First-principles data

formula & symmetry & case & method & remark & surface energy γ [J m⁻²] \\
\hline
tetragonal Ru$_{2}$CoCuAl$_{4}$ & P4mm, No. 99 & (110) face, thickness t = 8.4 Å & HSE06 hybrid DFT & doubtful: it includes the strain energy of another functional's geometry & 2.0 \\
tetragonal Rb$_{2}$CuAuCl$_{2}$Br$_{4}$ & I4/mmm, No. 139 & (100) face, thickness t = 7.4 Å & r2SCAN meta-GGA & - & 0.1 \\
SrCaO2 & P4/mmm & (110) surface, 17.4 Å film & DFT (PBEsol) & - & 0.6 \\
tetragonal CaHf$_{2}$Ir$_{2}$ & I4/mmm, No. 139 & (100) face, thickness t = 4.4 Å & optB86b-vdW & doubtful: it includes the strain energy of another functional's geometry & 1.7 \\